ordered ScGe₀.₅Si₀.₅ [P2₁/m]; r2SCAN; spectral reflectance R(λ) at 450 nm: 45 %; spectral reflectance R(λ) at 550 nm: 41 %; spectral reflectance R(λ) at 633 nm: 41 %; spectral reflectance R(λ) at 650 nm: 42 %
Mo₂Rh₅Pt₂ [C2/m]; r2SCAN; spectral reflectance R(λ) at 450 nm: 70 %; spectral reflectance R(λ) at 550 nm: 72 %; spectral reflectance R(λ) at 633 nm: 72 %; spectral reflectance R(λ) at 650 nm: 72 %
Ti₇VN₈ [Fm3̄m]; r2SCAN; spectral reflectance R(λ) at 450 nm: 26 %; spectral reflectance R(λ) at 550 nm: 68 %; spectral reflectance R(λ) at 633 nm: 75 %; spectral reflectance R(λ) at 650 nm: 76 %
Ba2CaPd4Sb3 [P-4m2]; r²SCAN+rVV10; spectral reflectance R(λ) at 450 nm: 34 %; spectral reflectance R(λ) at 550 nm: 34 %; spectral reflectance R(λ) at 633 nm: 48 %; spectral reflectance R(λ) at 650 nm: 49 %
Y₃ScRh₄ [P4/mmm]; r2SCAN; spectral reflectance R(λ) at 450 nm: 30 %; spectral reflectance R(λ) at 550 nm: 43 %; spectral reflectance R(λ) at 633 nm: 54 %; spectral reflectance R(λ) at 650 nm: 56 %
Y₄NiSeS₂ [P2/m]; r2SCAN; spectral reflectance R(λ) at 450 nm: 29 %; spectral reflectance R(λ) at 550 nm: 31 %; spectral reflectance R(λ) at 633 nm: 35 %; spectral reflectance R(λ) at 650 nm: 35 %
Mg₅Pt₄Ag [P4/mmm]; r2SCAN; spectral reflectance R(λ) at 450 nm: 63 %; spectral reflectance R(λ) at 550 nm: 67 %; spectral reflectance R(λ) at 633 nm: 70 %; spectral reflectance R(λ) at 650 nm: 70 %
Ti₃Ga [I4/mmm]; r2SCAN; spectral reflectance R(λ) at 450 nm: 56 %; spectral reflectance R(λ) at 550 nm: 58 %; spectral reflectance R(λ) at 633 nm: 55 %; spectral reflectance R(λ) at 650 nm: 55 %
EuMgCdTl [F4̄3m]; r2SCAN; spectral reflectance R(λ) at 450 nm: 54 %; spectral reflectance R(λ) at 550 nm: 68 %; spectral reflectance R(λ) at 633 nm: 73 %; spectral reflectance R(λ) at 650 nm: 73 %
MgRu2Sn [P4/mmm]; r2SCAN; spectral reflectance R(λ) at 450 nm: 50 %; spectral reflectance R(λ) at 550 nm: 42 %; spectral reflectance R(λ) at 633 nm: 32 %; spectral reflectance R(λ) at 650 nm: 32 %
Sc6Sb5Se [C2/m]; r2SCAN; spectral reflectance R(λ) at 450 nm: 43 %; spectral reflectance R(λ) at 550 nm: 42 %; spectral reflectance R(λ) at 633 nm: 43 %; spectral reflectance R(λ) at 650 nm: 42 %
La₃Ni₂Ru₂P₄ [P3̄m1]; r2SCAN; spectral reflectance R(λ) at 450 nm: 43 %; spectral reflectance R(λ) at 550 nm: 42 %; spectral reflectance R(λ) at 633 nm: 41 %; spectral reflectance R(λ) at 650 nm: 40 %
BaAlSi [Pnma]; r2SCAN; spectral reflectance R(λ) at 450 nm: 42 %; spectral reflectance R(λ) at 550 nm: 38 %; spectral reflectance R(λ) at 633 nm: 38 %; spectral reflectance R(λ) at 650 nm: 39 %
Sc₂HfAg [P4/mmm]; r2SCAN; spectral reflectance R(λ) at 450 nm: 47 %; spectral reflectance R(λ) at 550 nm: 53 %; spectral reflectance R(λ) at 633 nm: 61 %; spectral reflectance R(λ) at 650 nm: 60 %
Mg₃In₂Al [Cmmm]; r2SCAN; spectral reflectance R(λ) at 450 nm: 86 %; spectral reflectance R(λ) at 550 nm: 83 %; spectral reflectance R(λ) at 633 nm: 82 %; spectral reflectance R(λ) at 650 nm: 81 %
BaZn₂Ga₂ [I4/mmm]; r2SCAN; spectral reflectance R(λ) at 450 nm: 54 %; spectral reflectance R(λ) at 550 nm: 54 %; spectral reflectance R(λ) at 633 nm: 47 %; spectral reflectance R(λ) at 650 nm: 44 %